We ran r2SCAN on a (001) slab of Sn4Pt (Ccce) (slab thickness = 6.4 Å) and found that its surface energy is 0.63 J/m2.
We ran MACE-MPA-0 (machine-learned potential) on the (010) surface of MgCdZn4O6 (Cm) (5.0 Å film) and found that its surface energy is 0.89 J/m2.